At the DFT-r2SCAN level, orthorhombic RbTaN2 [Pna21, orthorhombic] (temperature: 300) shows a lattice thermal conductivity κL in the c direction at 300 K from the phonon BTE with the r2SCAN functional of 1.57 W/mK.